Computed values

We ran r2SCAN+rVV10 on single Sc atom on suspended h-BN monolayer containing one Stone-Wales (5-7-7-5) defect (at the transition state for passing through) (remark: the highest hop lies on one face, not in the crossing) and found that its deformation energy of the sheet is 1.97 eV.

When an isolated Ti atom on suspended defect-free single-layer 2H-WSe<sub>2</sub>, strained 4% biaxially in tension (at the transition state for passing through) is calculated with r2SCAN+rVV10, the deformation energy of the sheet is 3.27 eV.

When one He atom on free-standing 1H-MoSe<sub>2</sub> monolayer doped with one O on an upper-face Se site (at the transition state for passing through) is calculated with r2SCAN+rVV10, the sheet deformation energy is 1.04 eV, the net spin moment is 0.00 μB, the size of the largest atomic magnetic moment antiparallel to the main moment, integrated over its PAW sphere is 0.62 μB and the largest site-projected magnetic moment, absolute value within its PAW sphere is 0.65 μB.

When one Nb atom on free-standing monolayer 1H-MoSe2 with O in place of one Se of the upper face (at the transition state for passing through) is calculated with r2SCAN+rVV10 (remark: the highest hop lies on one face, not in the crossing), the deformation energy of the sheet is 3.06 eV.